First-principles data

crystal  space group  experiment  theory  remark  calculated bandgap energy [eV]
Li5Fe3Ti2O10  P1, #1  -  r2SCAN+U  -  1.33
Mg3V2O8 (magnesium orthovanadate)  Cmce, #64  optical gap 3.85 eV (fundamental absorption boundary, optical absorption)  DD-r2SCANH  -  6.31
Cs2MnF8  Pnma  -  HSE06  -  2.18
InSbTe3  R3m  -  HSE06 with spin-orbit coupling  -  0.13
MgIn2GeN4  Pc, #7  -  DD-RSH-CAM with spin-orbit coupling  -  2.42
Be2Sn2AsP3  C2, #5  -  HSEsol  -  1.39
Mg7CdGe8As12P4  P1  -  r2SCANh  -  1.84
HgZn15Si8O32  P1  -  r2SCANh  -  3.93
CaZn2As2  P-3m1  -  HSE06  -  1.28
Rb3GeO3(NH2)  P-1, #2  -  r2SCAN  -  3.73
Sc3TaO7  Cmcm, #63  -  HSE06  -  5.09
Pr3Re2O10  C2/m  -  r2SCAN+rVV10  4f levels left out  0.49
Bi2Ge3O9  P6_3/m, #176  -  G0W0 with spin-orbit coupling  -  5.20
ZnHf(BO3)2  R-3, #148  -  HSE06  -  6.57
spiroffite (Mn2Te3O8)  -  -  HSE06  -  3.45
2H-AuAlO2  P63/mmc  -  DD-r2SCANH with spin-orbit coupling  -  1.81
In2SiTe  I-42d, #122  -  HSE06  -  1.10
Sc3GaO6  Ia-3, #206  -  HSE06  -  4.42
orthorhombic perovskite strontium zirconate  Pnma, #62  -  HSE06  -  5.34
Ag2ZnSnTe4  I-4, #82  -  G0W0 with spin-orbit coupling  -  0.67
Sr2HgIn3  Cm  -  r2SCAN  -  0.00
PtGeTe  P2_13, #198  -  HSE06  -  0.50
Mg2ZnSe2S  P21  -  HSE06  -  3.57
SrZrTeO6  P312, #149  -  HSE06  -  4.58